DFT results

Q: What does HSE06 give for a nitrogen dopant on an oxygen site next to a tin dopant on a silicon site (N(O)–Sn(Si)) in low quartz (SiO2) (charge 0, spin 1/2, about C1 symmetry, nucleus: O with 2 Si at 1.61 to 1.62 Å, 2.65 Å from the atom with the most spin)?
A: The ¹⁷O principal hyperfine coupling constant (smallest in magnitude) is 3.36 MHz, the oxygen-17 hyperfine interaction tensor eigenvalue with the middle absolute value is 3.44 MHz, the largest-magnitude principal value of the ¹⁷O hyperfine tensor is -19.0 MHz and the A_iso^core(¹⁷O) is 5.94 MHz.